Calculated properties

We ran detailed balance with unit sticking on rev-vdW-DF2 on CO adsorbed on HfN(100) exposing both Hf and N atoms (remark: this method missed its lab check on binding energies) and found that its log₁₀ of the desorption rate coefficient in s⁻¹ at 200 °C is 3.6, its log₁₀ of the desorption rate coefficient in s⁻¹ at 300 °C is 5.6 and its log₁₀ of the desorption rate coefficient in s⁻¹ at 400 °C is 7.0.
When Al(N(CH3)2)2(dmap) adsorbed on Al-terminated NiAl(100) (dmap: 1-dimethylamino-2-propoxide) is calculated with detailed balance with unit sticking on RPBE//rev-vdW-DF2 (remark: the same calculation in rev-vdW-DF2 missed its lab check on binding energies), the log₁₀ of the desorption rate coefficient in s⁻¹ at 200 °C is 8.6, the log₁₀ of the desorption rate coefficient in s⁻¹ at 300 °C is 10.7 and the log₁₀ of the desorption rate coefficient in s⁻¹ at 400 °C is 12.1.
We ran detailed balance with unit sticking on optB88-vdW//rev-vdW-DF2 on MoOI3 on the Mo/Si-terminated (110) surface of tetragonal MoSi2 (remark: the same calculation in rev-vdW-DF2 missed its lab check on binding energies) and found that its log₁₀ of the desorption rate coefficient in s⁻¹ at 200 °C is -36.9, its log₁₀ of the desorption rate coefficient in s⁻¹ at 300 °C is -27.1 and its log₁₀ of the desorption rate coefficient in s⁻¹ at 400 °C is -20.2.
When Al(CH3)2Cl adsorbed on the Al-terminated Ni2Al3(10-11) surface is calculated with detailed balance with unit sticking on rev-vdW-DF2 (remark: this method missed its lab check on binding energies), the log₁₀ of the desorption rate coefficient in s⁻¹ at 200 °C is 0.3, the log₁₀ of the desorption rate coefficient in s⁻¹ at 300 °C is 3.4 and the log₁₀ of the desorption rate coefficient in s⁻¹ at 400 °C is 5.5.
We ran detailed balance with unit sticking on rev-vdW-DF2 on CH3CHO adsorbed on RuAl(110) exposing both Al and Ru atoms (remark: this method missed its lab check on binding energies) and found that its log₁₀ of the desorption rate coefficient in s⁻¹ at 200 °C is 1.5, its log₁₀ of the desorption rate coefficient in s⁻¹ at 300 °C is 4.3 and its log₁₀ of the desorption rate coefficient in s⁻¹ at 400 °C is 6.3.
When AlH2Cl on Al-terminated ZrAl3(110) with the ZrAl₃-type (D0₂₃) structure is calculated with detailed balance with unit sticking on optB88-vdW//rev-vdW-DF2 (remark: the same calculation in rev-vdW-DF2 missed its lab check on binding energies), the log₁₀ of the desorption rate coefficient in s⁻¹ at 200 °C is -4.5, the log₁₀ of the desorption rate coefficient in s⁻¹ at 300 °C is -0.8 and the log₁₀ of the desorption rate coefficient in s⁻¹ at 400 °C is 1.8.
We ran detailed balance with unit sticking on r2SCAN+rVV10//rev-vdW-DF2 on AlH2(CH3)* on Al/Cu-terminated θ-CuAl2(101) (remark: the same calculation in rev-vdW-DF2 missed its lab check on binding energies) and found that its log₁₀ of the desorption rate coefficient in s⁻¹ at 200 °C is -1.6, its log₁₀ of the desorption rate coefficient in s⁻¹ at 300 °C is 1.7 and its log₁₀ of the desorption rate coefficient in s⁻¹ at 400 °C is 3.9.
We ran detailed balance with unit sticking on r2SCAN+rVV10//rev-vdW-DF2 on Zn(C2H5)2 adsorbed on W(110) (remark: the same calculation in rev-vdW-DF2 missed its lab check on binding energies; some starts fell apart, so it may be short-lived) and found that its log₁₀ of the desorption rate coefficient in s⁻¹ at 200 °C is -6.3, its log₁₀ of the desorption rate coefficient in s⁻¹ at 300 °C is -2.3 and its log₁₀ of the desorption rate coefficient in s⁻¹ at 400 °C is 0.6.
When the Pt(CH3)2(CO)2 adsorbate on Pt(111) is calculated with detailed balance with unit sticking on RPBE//rev-vdW-DF2 (remark: the same calculation in rev-vdW-DF2 missed its lab check on binding energies), the log₁₀ of the desorption rate coefficient in s⁻¹ at 200 °C is 7.2, the log₁₀ of the desorption rate coefficient in s⁻¹ at 300 °C is 9.0 and the log₁₀ of the desorption rate coefficient in s⁻¹ at 400 °C is 10.3.
When Co(Me-amd)2 adsorbed on Co(0001) (Me-amd: N,N'-dimethylacetamidinate) is calculated with detailed balance with unit sticking on optB88-vdW//rev-vdW-DF2 (remark: the same calculation in rev-vdW-DF2 missed its lab check on binding energies), the log₁₀ of the desorption rate coefficient in s⁻¹ at 400 °C is -0.5.
We ran detailed balance with unit sticking on RPBE//rev-vdW-DF2 on CF2C(OH)CHC(CF3)OH on η2-CuAl(001) with mixed Al/Cu termination (cell axes ordered b < c < a) (remark: the same calculation in rev-vdW-DF2 missed its lab check on binding energies) and found that its log₁₀ of the desorption rate coefficient in s⁻¹ at 200 °C is 11.3, its log₁₀ of the desorption rate coefficient in s⁻¹ at 300 °C is 12.8 and its log₁₀ of the desorption rate coefficient in s⁻¹ at 400 °C is 13.9.
We ran detailed balance with unit sticking on optB88-vdW//rev-vdW-DF2 on the AlCl3 adsorbate on Ni(111) (remark: the same calculation in rev-vdW-DF2 missed its lab check on binding energies; some starts fell apart, so it may be short-lived) and found that its log₁₀ of the desorption rate coefficient in s⁻¹ at 200 °C is -2.8, its log₁₀ of the desorption rate coefficient in s⁻¹ at 300 °C is 0.4 and its log₁₀ of the desorption rate coefficient in s⁻¹ at 400 °C is 2.7.